First-principles data

Calculations on the (11-20) surface of Mg3STe2 (space group P3m1) (4.4 Å film) with HSE06@PBE yield an ionization potential of 6.3 eV.